C₆GeHfSi₄ [P3m1], 1 + 1 superlattice | PBEsol | enthalpy of formation -0.05 eV per atom
Li₂Te₄Zn₃ [P-43m] | LDA | enthalpy of formation -0.58 eV per atom
LiMg [P-6m2], 3 + 3 superlattice | PBEsol (remark: doubtful) | average nearest-neighbor distance ⟨dNN⟩ 3.073 Å | avg. distance from Li to its 12 NNs 3.100 Å
CTiW [P3m1] | MACE-MPA-0 (machine-learned potential) | arithmetic mean of the Voigt and Reuss shear moduli 110.9 GPa | Hill Young's modulus EH 291.6 GPa | elastic stiffness c11 450.2 GPa | elastic stiffness c12 182.2 GPa | elastic stiffness c13 152.4 GPa | elastic stiffness c33 487.1 GPa
Ga₂SSe, nanosheet, two layers, parallel, Se over S | PBE+D3(BJ) (remark: doubtful) | electron affinity (EA) 4.29 eV
Ba₃Sb₂Sr [Immm] | r2SCAN | average DOS within approximately ±0.4 eV of the Fermi level 0.452 states/eV per atom
GaInS₂, nanosheet | LAK (remark: doubtful) | valence band maximum below the vacuum level 6.96 eV
NTaW [R3m], 1 + 1 superlattice | LDA | average DOS within approximately ±0.4 eV of the Fermi level 0.466 states/eV per atom
HfTe₂, nanosheet | PBEsol | average DOS within approximately ±0.2 eV of the Fermi level 0.294 states/eV per atom
Bi₂STe₂, nanosheet, two layers, turned 180°, Te over Te | r²SCAN+D3(BJ) | interlayer binding energy of the bilayer 0.183 J/m2
IrPd [P-3m1], 4 + 4 superlattice | PBE | volume per atom 14.9 A^3/atom
In₂NSb [P-4m2] | MACE-MPA-0 (machine-learned potential) (remark: doubtful: it relaxed to a cell whose proportions differ from the given one's by over 8%) | enthalpy of formation 0.19 eV per atom
Co₂RhRu [P3m1] | PBE | average DOS within approximately ±0.4 eV of the Fermi level 1.113 states/eV per atom | spin polarization near EF -9.92 % | highest spin magnetic moment among all atomic sites 1.672 μ_B
CoMn₂NiSi₂ [P-6m2], 1 + 1 superlattice | PBEsol | enthalpy of formation -0.49 eV per atom
BiCl₂O₂Y [Pmm2], 3 + 3 superlattice | LDA | effective mass of electrons 0.71 m_0
GaInSTe, nanosheet, two layers, turned 180°, S over Ga | PET-OMat-S+D3(BJ) (machine-learned potential) | interlayer binding energy of the bilayer 0.301 J/m2
AlGaN₂ [P3m1] | GW (G₀W₀@PBE) | calculated energy band gap 4.31 eV
Pb₂SSe₂Sn₂Te [P4/mmm], 2 + 2 superlattice | PBEsol (remark: doubtful: so small a gap may close between the k-points) | calculated energy band gap 0.08 eV
Ba2AsPBr2 [P1], 1 + 1 superlattice | SevenNet-l3i5 (machine-learned potential) | ΘD (elastic) 159.4 K
Hf₂LaO₆Rb [Amm2] | SevenNet-0 (machine-learned potential) | volume per atom 14.3 A^3/atom
Hf₂MoN₄W [P-6m2], 1 + 1 superlattice | PBEsol | volume per atom 10.6 A^3/atom
Co₂CuNi₂Pd [P3m1], 1 + 1 superlattice | r2SCAN (remark: doubtful: it includes the strain energy of another functional's geometry) | enthalpy of formation 0.09 eV per atom
cubic CsPbCl3 [Pm-3m] | PBEsol | hole effective mass (harmonic mean over directions) 0.177 m_0
CdZnTe2 [P3m1] | LDA | calculated energy band gap 0.77 eV